Simulation summary

Formula & Case & Functional & Remark & Result \\
\hline
AbBcA BaCcB → AbBcA CbAaC slide of an α-In2Se3-type In2S3 bilayer, upper layer fourfold side up, lower fourfold side down & at +4% biaxial strain, sites lettered from the bottom, anions in capitals & optB86b-vdW & not checked against measurements & fixed lattice constant (a = (1 + ε)a_monolayer at the applied strain ε) 4.038 angstrom; change in the electrostatic potential discontinuity, top-side minus bottom-side vacuum 18.3 mV; switchable out-of-plane polarization P_2D (half the absolute change in dipole per area) 0.081 pC/m; maximum interfacial shear stress between the sliding layers 476 MPa; 2D stiffness coefficient C11 of a single layer 59.5 N/m; 2D stiffness coefficient C12 of a single layer 21.6 N/m \\
AbA CaC AbA BcB CaC AbA-stacked 6-layer WSe2 & sites lettered from the bottom, anions in capitals & rev-vdW-DF2 & not checked against measurements & in-plane lattice constant held at the single-layer value 3.299 angstrom; out-of-plane potential difference (top minus bottom, in vacuum) -160.4 mV; out-of-plane polarization P_2D (positive upward) -1.42 pC/m \\
180°-rotated stack of monolayer MgCl2 on monolayer GaS sliding from AbbA BaC registry to AbbA CbA registry & sites lettered from the bottom, anions in capitals, strained to a common lattice & optB86b-vdW & not checked against measurements & in-plane lattice parameter a 3.603 angstrom; change in the electrostatic potential discontinuity, top-side minus bottom-side vacuum 21.5 mV; switchable out-of-plane polarization P_2D (half the absolute change in dipole per area) 0.095 pC/m; peak interlayer shear stress (out of AbbA CbA stacking) 241 MPa \\
180°-twisted (antiparallel) CaI2 bilayer whose stacking slides from AbC AcB to AbC BaC & sites lettered from the bottom, anions in capitals & optB86b-vdW & not checked against measurements & in-plane lattice constant held at the single-layer value 4.447 angstrom; change in the electrostatic potential discontinuity, top-side minus bottom-side vacuum 11.5 mV; switchable out-of-plane polarization P_2D (half the absolute change in dipole per area) 0.051 pC/m; 2D stiffness coefficient C11 of a single layer 20.1 N/m; 2D stiffness coefficient C12 of a single layer 4.1 N/m \\
a bilayer of SnSSe (Se-Sn-S from the bottom) on SnSe2 sliding from AbC AcB to AbC BaC stacking & sites lettered from the bottom, anions in capitals, strained to a common lattice & rev-vdW-DF2 & not checked against measurements & in-plane lattice parameter a 3.797 angstrom; change in the electrostatic potential discontinuity, top-side minus bottom-side vacuum -44.2 mV; switchable out-of-plane polarization P_2D (half the absolute change in dipole per area) 0.196 pC/m \\
an α-In2Se3-type monolayer of In2SSe2 (S-In-Se-In-Se from the bottom) & relaxed from a polar start, fourfold metal below and sixfold above & r2SCAN+rVV10 & another form is lower than the polar one & in-plane lattice parameter a 3.972 angstrom \\
bilayer of GaSe-type GaInTe2 (Te-Ga-In-Te from the bottom) on GaSe-type GaInTe2 (Te-In-Ga-Te from the bottom) sliding from AbbA BccB to AbbA CaaC stacking & sites lettered from the bottom, anions in capitals & r2SCAN+rVV10 & not checked against measurements & in-plane lattice constant held at the single-layer value 4.176 angstrom; magnitude of the electrostatic potential step across a lone GaSe-type GaInTe2 layer on this lattice 0.125 V; change in the electrostatic potential discontinuity, top-side minus bottom-side vacuum 96.5 mV; switchable out-of-plane polarization P_2D (half the absolute change in dipole per area) 0.427 pC/m; layer-layer binding energy 14.32 meV Å⁻²; activation energy for interlayer sliding 21.11 meV per unit cell \\
parallel bilayer MgBr2, AbC AbC → AbC BcA sliding & sites lettered from the bottom, anions in capitals & rev-vdW-DF2 & not checked against measurements & in-plane lattice constant held at the single-layer value 3.833 angstrom \\
parallel two-layer stack of CdCl2 on SnSe2 during interlayer slip from the AbC AbC state to the AbC BcA state & sites lettered from the bottom, anions in capitals, strained to a common lattice & DFT-LDA & not checked against measurements & in-plane lattice parameter a 3.763 angstrom; change in the electrostatic potential discontinuity, top-side minus bottom-side vacuum -30.1 mV; switchable out-of-plane polarization P_2D (half the absolute change in dipole per area) 0.133 pC/m; sliding barrier starting from the AbC AbC stacking configuration 14.76 meV per unit cell; areal sliding energy barrier out of AbC AbC stacking 1.204 meV Å⁻²; interlayer sliding barrier out of the AbC BcA stacking 10.34 meV per unit cell \\
bilayer of PtSSe (Se-Pt-S from the bottom) on GaS sliding from AbbA BcA to AbbA CaB stacking & sites lettered from the bottom, anions in capitals, strained to a common lattice & optB86b-vdW & not checked against measurements & in-plane lattice parameter a 3.608 angstrom; change in the electrostatic potential discontinuity, top-side minus bottom-side vacuum 90.1 mV; switchable out-of-plane polarization P_2D (half the absolute change in dipole per area) 0.399 pC/m \\
a bilayer of SnSSe (S-Sn-Se from the bottom) on ZrS2 sliding from AbC AbC to AbC BcA stacking & sites lettered from the bottom, anions in capitals, strained to a common lattice & DFT-LDA & not checked against measurements & in-plane lattice parameter a 3.650 angstrom; change in the electrostatic potential discontinuity, top-side minus bottom-side vacuum -13.8 mV; switchable out-of-plane polarization P_2D (half the absolute change in dipole per area) 0.061 pC/m; sliding barrier starting from the AbC AbC stacking configuration 32.20 meV per unit cell; areal sliding energy barrier out of AbC AbC stacking 2.791 meV Å⁻²; interlayer sliding barrier out of the AbC BcA stacking 3.82 meV per unit cell \\
a bilayer of SnSSe (S-Sn-Se from the bottom) on GaSe sliding from AbbA BaC to AbbA CbA stacking & sites lettered from the bottom, anions in capitals, strained to a common lattice & rev-vdW-DF2 & not checked against measurements & in-plane lattice parameter a 3.771 angstrom; change in the electrostatic potential discontinuity, top-side minus bottom-side vacuum -21.5 mV; switchable out-of-plane polarization P_2D (half the absolute change in dipole per area) 0.095 pC/m \\